SiGeS4 (#82), 1/1 superlattice | WC (remark: doubtful) | direction-averaged hole mass m_h (harmonic mean): 1.096 mₑ
BeMgCdSSe2 (Pmn21), 2 + 2 superlattice | optPBE-vdW | direction-averaged hole mass m_h (harmonic mean): 0.427 mₑ
RbScSeS (#6), 3/3 superlattice | PBEsol (remark: doubtful) | direction-averaged hole mass m_h (harmonic mean): 0.514 mₑ
MgCdZn2Se4 (#25) | r²SCAN | direction-averaged hole mass m_h (harmonic mean): 0.382 mₑ
KTaO3 (Pm-3m) | r²SCAN (remark: doubtful) | direction-averaged hole mass m_h (harmonic mean): 1.476 mₑ
Al2SeSCl2 (#6) | rev-vdW-DF2 (remark: doubtful) | direction-averaged hole mass m_h (harmonic mean): 0.828 mₑ
Ag4Si2TeSSe4 (#8), 1/1 superlattice | LDA | direction-averaged hole mass m_h (harmonic mean): 0.698 mₑ
Ca2Pb4Te3Se3 (Pmmm), 1 + 1 superlattice | TASK (remark: doubtful) | direction-averaged hole mass m_h (harmonic mean): 0.226 mₑ
MgHgCd2Se4 (#82), 1/1 superlattice | optB88-vdW | direction-averaged hole mass m_h (harmonic mean): 0.177 mₑ
SrO2 (C2/c) | BEEF-vdW | direction-averaged hole mass m_h (harmonic mean): 1.802 mₑ
AgAuGa2S4 (#17), 2/2 superlattice | mTASK | direction-averaged hole mass m_h (harmonic mean): 0.572 mₑ
Li3AgH4Se2S2 (#1), 1/1 superlattice | HSE06 | direction-averaged hole mass m_h (harmonic mean): 0.841 mₑ
tetragonal lanthanum vanadate (#141) | r²SCAN (remark: doubtful) | direction-averaged hole mass m_h (harmonic mean): 1.566 mₑ
LaGaTeSe (#6), 2/2 superlattice | MS-PBEl | direction-averaged hole mass m_h (harmonic mean): 0.356 mₑ | optical transition energy (median): 3.415 eV
Al2SeSBrCl (#6), 1/1 superlattice | r²SCAN+D3(BJ) (remark: doubtful: two programs disagree under rev-vdW-DF2) | direction-averaged hole mass m_h (harmonic mean): 1.135 mₑ
Li4SiGeTe6 (#25), 1/1 superlattice | r²SCAN (remark: doubtful: the gap is so narrow that the bands may be inverted) | direction-averaged hole mass m_h (harmonic mean): 0.765 mₑ